First-principles data

formula & system & method & remark & result \\
\hline
gaseous Ga(SiH3) & name: (silyl)gallium & binary-encounter-Bethe (BEB) theory on G0W0 levels//ωB97X-D3(BJ) & this method missed its lab check & peak total electron-impact ionization cross section 9.21 Å² \\
low quartz (silica) & Zr replacing Si complexed with Ga replacing Si (Zr$_{\mathrm{Si}}$–Ga$_{\mathrm{Si}}$), spin state with total moment 2 μB for defect charge +1 and 1 μB for defect charge 0, metastable form of the defect at charge 0 & r²SCAN & it has rearranged away from the named sites; the same atoms are lower as another defect; one charge would lose its carrier to a band; from an extrapolated curve; such values missed their lab check & relaxation energy (charge +1, from the geometry of charge 0) 1.67 eV \\
gas-phase dissociative ionization e⁻ + W(CO)4(NMe3) → W(CO)4 + NMe3⁺ + 2 e⁻ & - & r2SCAN-D4//ωB97X-D3(BJ) & not checked against measurements & thermochemical threshold energy at 0 K 9.22 eV \\
Cs adatom on free-standing 1H-MoSe$_{2}$ monolayer with a MoSe_6 vacancy, one Mo removed with all six nearest Se & - & rev-vdW-DF2 on r2SCAN+rVV10 geometries & the same calculation in r2SCAN+rVV10 missed its lab check; the empty opening is metastable & binding energy (at its deepest site, against the free atom, positive if bound) 3.57 eV; energy relative to the free atom (at the transition state for passing through) -2.41 eV; energy relative to an adatom on the pristine sheet (at its deepest site) -2.10 eV; energy relative to an adatom on the pristine sheet (at the transition state for passing through) -0.94 eV \\
Al$_{0.25}$Ga$_{0.75}$N with Si$_{3}$N$_{4}$ films on its polar faces & N atom (bonded to 3 Si at 1.74 to 1.79 Å; 3.6 Å from the defect's centre; 3.6 Å into the amorphous Si3N4 from the interface at the metal face (0001) of Al0.25Ga0.75N) at an N vacancy (charge +1; 5.3 Å into the amorphous Si3N4 from the interface at the N face (000-1) of Al0.25Ga0.75N) in a stack & r2SCAN ΔSCF on HSE06 geometries & atoms' shifts narrowly missed their lab check; one small model of the interface; includes a wider rearrangement of the stack; includes this model's interface dipole & core-level N 1s binding-energy shift (relative to the mean line inside the Al0.25Ga0.75N without the defect) 0.05 eV \\
substitutional H on an O site in amorphous indium scandium oxide (In/Sc = 5/1) & charge -1, with H bonded to In at 1.77 Å, Sc at 2.01 Å, In at 2.03 Å, and 2.00 Å from the nearest O & r²SCAN & a learned potential made the glass; this method's wavenumbers just missed their lab check & highest harmonic wavenumber of H 1725 cm-1; Bader charge of H -0.46 e \\
conversion of surface-bound WO$_{2}$Cl$_{2}$ and Si(CH$_{3}$)$_{3}$ into surface-bound WO$_{2}$Cl and SiCl(CH$_{3}$)$_{3}$ on W(110) & - & harmonic transition-state theory on rev-vdW-DF2 & this method missed its lab check on barriers; an earlier saddle may be higher & log10 of the backward rate constant in s⁻¹ (300 °C, per site at unit coverages) 4.8 \\
HfO$_{2}$/SiO$_{2}$ on strained Si$_{0.75}$Ge$_{0.25}$(001) with the in-plane lattice constant of Si & Si atom (bonded to 1 H at 1.47 Å, 2 Si at 2.34 to 2.35 Å and 1 Ge at 2.39 Å; bonded to the added H; 4.6 Å into the Si0.75Ge0.25 from the Si0.75Ge0.25/SiO2 interface at the channel's upper face) at a Si vacancy with added 3 H (charge -1; 3.2 Å into the Si0.75Ge0.25 from the Si0.75Ge0.25/SiO2 interface at the channel's upper face) in a stack & HSE06 ΔSCF & atoms' shifts narrowly missed their lab check; one small model of the interface; the alloy is an ordered stand-in; the frozen core made Si's shifts 12% too large in test molecules & core-level Si 2p binding-energy shift (relative to the mean line inside the Si0.75Ge0.25 without the defect) -0.34 eV \\
MoS$_{2}$ (molybdenum disulfide) & struck Mo lattice atom, 2H, struck atom bonded to 6 S, 150-atom supercell, T = 0 K, r2SCAN+rVV10 lattice, kick direction near 3° off [10-10], 65° from pointing at a bonded neighbour, straight-line path 1.4 Å from the Mo atom 2.8 Å in front, one run after a 51.4 eV kick & r2SCAN molecular dynamics & - & distance of the struck atom from its site (at 6.73 fs) 0.67 Å; distance of the struck atom from its site (at 9.07 fs) 0.90 Å; distance of the struck atom from its site (at 13.93 fs) 1.34 Å; distance of the struck atom from its site (at 20.56 fs) 1.90 Å; distance of the struck atom from its site (at 30.67 fs) 2.55 Å; distance of the struck atom from its site (at 46.7 fs) 3.29 Å \\
α-In$_{2}$Se$_{3}$-like monolayer Al$_{2}$Se$_{3}$ & coherent switching, fixed cell & r2SCAN+rVV10 & not checked against measurements & switching barrier 144.93 meV per 5-atom cell \\
interstitial O near the interface of amorphous HfO2 on amorphous InGaZn4O7 & 0.1 Å into the amorphous InGaZn4O7 from interface 2, bonded to 2 O at charge +2, bonded to 1 Ga + 1 Hf + 1 Zn at charge -2 & HSE06 & one site in one model; the glass itself may hold the carrier; not converged with the cell's size; this method missed its lab check & transition level above valence band of amorphous InGaZn4O7 (0/-2) 1.76 eV; transition level below conduction band of amorphous InGaZn4O7 (0/-2) 0.71 eV; transition level above valence band of amorphous HfO2 (0/-2) 1.78 eV; transition level below conduction band of amorphous HfO2 (0/-2) 3.78 eV \\
Sn-doped polar orthorhombic ZrO$_{2}$ (Pca2₁) with Sn on 6.25% of cation sites & (111) film, -2% biaxial strain, Zr$_{30}$Sn$_{2}$O$_{64}$ SQS cell, homogeneous polarization switching via Pbcm with O crossing the cation planes & r²SCAN & not checked against measurements & switching barrier 124.8 meV per formula unit; energy of the reversed state relative to the start, with the dopants left in place -4.7 meV per formula unit; spontaneous polarization (half the charge switched along c) 67.6 μC/cm² \\
reaction Ni(EtCp)2* → Ni(cyclo[C(CHCH3)CHCHCHCH])(EtCp)* + H* on Ni/Si-terminated NiSi(111) precovered with 2.6 H per nm² & supercell area of 1.54 nm² & optB88-vdW//rev-vdW-DF2 & the same calculation in rev-vdW-DF2 missed its lab check on clean surfaces' barriers & activation barrier from the adsorbed reactant 0.94 eV; energy of the transition state less that on the clean surface, both relative to the gas 0.34 eV \\
the aqueous cleavage of the Si-N bond of Si(NHSiH3)(OH)2-NHSiH3 (a cluster model of silicon nitride) by H3PO4 with H3O⁺ & 3 further explicit waters, etchant at 1 mol/L, its parts already together, associative path & LC-ωPBE-D3(BJ)/SMD//B3LYP-D4 & this method missed its lab check; ωB97M-V's Si-N barriers are far below those from measured etch rates & Gibbs energy barrier at 25 °C (largest rise from the reactants or any minimum reached first, even off the path) 30.8 kJ/mol; log10 of the Eyring rate per bond in s⁻¹ (25 °C, 1 mol/L of preassociated etchant) 7.4 \\
heterobilayer with HfS$_{2}$ on top of polar CuGaP$_{2}$Se$_{6}$ & (√3×√3)R30° on (1×1), polar layer strained to fit, with HfS$_{2}$ on its Cu-bearing face and its dipole pointing toward that face & HSE06-D3(BJ) on r2SCAN+rVV10 geometries & not checked against measurements & electrostatic potential step (vacuum above minus below) 0.295 V \\
interstitial H near the interface of Al2O3 on In-terminated InAs(001) & 0.1 Å into the amorphous Al2O3 from interface 2, the lower cation-terminated (001) face of InAs against Al2O3, bonded to 1 O at charge +1, bonded to 1 O at charge -1 & HISS & one site in one model; one charge is only metastable; includes a wider rearrangement of the stack; the H stays a proton, with its electrons on the stack's own atoms; an unsure charge correction; the same calculation in HSE06 missed its lab check & transition level above valence band of InAs (+1/-1) 0.93 eV \\